{"compound": "Cu1 Ga2 Sc2", "space_group": "C2/m", "method": "DFT (r2SCAN)", "remark": "metallic, and in good metals electrons carry most of the heat", "bulk over shear modulus": 1.65, "longitudinal sound speed [km/s]": 5.60, "transverse sound speed [km/s]": 3.24, "mean sound speed [km/s]": 3.60, "Debye temperature [K]": 410, "minimum lattice thermal conductivity [W/(m K)]": 0.98}
{"compound": "Mg8PdCu2", "space_group": "Immm", "method": "DFT (r2SCAN)", "nearest neighbours (Mg–Cu) [Å]": 2.77, "nearest neighbours (Mg–Pd) [Å]": 2.83}
{"compound": "MAX-phase V2GeC", "method": "DFT (r2SCAN)", "interband ε2 (0.5 eV)": 30, "interband ε2 (0.75 eV)": 53, "interband ε2 (1 eV)": 50, "interband ε2 (1.25 eV)": 34, "interband ε2 (1.5 eV)": 23, "interband ε2 (2 eV)": 19}
{"compound": "tricopper arsenide (Cu3As)", "space_group": "Pmmn", "method": "DFT (r2SCAN)", "interband ε2 (3 eV)": 15, "interband ε2 (5 eV)": 7.7}
{"compound": "ordered Sn0.25Ge0.75", "space_group": "P-4m2", "method": "DFT (r2SCAN)", "electrons per atom (filled shells, Ge 4p)": 2.7, "band centre from the Fermi level (filled shells, Ge 4p) [eV]": -3.61}
{"compound": "Ag1 In1 Y1", "space_group": "P63/mmc", "method": "DFT (r2SCAN)", "states at the Fermi level [per eV per atom]": 0.56}
{"compound": "Cr1 Ir1 Pt2", "space_group": "P4mm", "method": "DFT (r2SCAN)", "plasma frequency [eV]": 5.11, "rms Fermi velocity [×10⁵ m/s]": 4.25, "resistivity times mean free path [×10⁻¹⁶ Ω m²]": 8.91, "lowest plasma frequency [eV]": 2.51, "highest plasma frequency [eV]": 6.01, "resistivity times mean free path along best axis [×10⁻¹⁶ Ω m²]": 6.62}
{"compound": "Br4 Hg1 In1 Li1", "space_group": "C2/m", "method": "r2SCAN+rVV10", "electrons per atom (filled shells, Hg 5d)": 10, "band centre from the valence band top (filled shells, Hg 5d) [eV]": -4.23, "electrons per atom (filled shells, In 5s)": 0.9, "band centre from the valence band top (filled shells, In 5s) [eV]": -6.89, "electrons per atom (filled shells, In 5p)": 1.5, "electrons per atom (filled shells, Br 4p)": 5.4}
{"compound": "Mg4Zn2Ga5", "space_group": "P2/m", "method": "DFT (r2SCAN)", "energy of formation [eV/atom]": -0.1}
{"compound": "NiPd2F8", "space_group": "C2/m", "method": "r2SCAN+U", "volume [Å³/atom]": 12}
{"compound": "Fe2 La1 Si2", "space_group": "I4/mmm", "method": "DFT (r2SCAN)", "mean Bader basin volume (La) [Å³]": 20.5, "mean Bader basin volume (Fe) [Å³]": 13.9, "mean Bader basin volume (Si) [Å³]": 18.7}
{"compound": "Ag1 F8 Li2 Ti1", "space_group": "Cmmm", "method": "DFT (r2SCAN)", "electron density of states mass [m_e]": 16, "effective density of conduction states at 300 K [per cm³]": 1.6e+21, "distance to the next conduction band of its spin [eV]": 1.98, "hole mass [m_e]": 4.2, "hole density of states mass [m_e]": 14, "effective density of valence states at 300 K [per cm³]": 1.3e+21}
{"compound": "Ca1 Ge3 Pt2", "space_group": "C2/m", "method": "DFT (r2SCAN)", "plasma frequency [eV]": 3.30, "rms Fermi velocity [×10⁵ m/s]": 4.87, "resistivity times mean free path [×10⁻¹⁶ Ω m²]": 24.2, "lowest plasma frequency [eV]": 1.96, "highest plasma frequency [eV]": 4.56, "resistivity times mean free path along best axis [×10⁻¹⁶ Ω m²]": 13.8}
{"compound": "In3 Na3 O8 Sn1", "space_group": "R-3m", "method": "DFT (r2SCAN)", "energy of formation [eV/atom]": -1.9}
{"compound": "Mg1 Na1 O6 W1 Y1", "space_group": "P21", "method": "hybrid DFT (HSE06)", "theoretical band gap [eV]": 5.1}
{"compound": "Mn1 P2 Ru1 Y1", "space_group": "I-4m2", "method": "DFT (r2SCAN)", "states at the Fermi level per eV per atom of its element (Y 4d)": 0.44, "states at the Fermi level per eV per atom of its element (Mn 3d)": 0.79, "states at the Fermi level per eV per atom of its element (Ru 4d)": 0.79, "states at the Fermi level per eV per atom of its element (P 3p)": 0.20}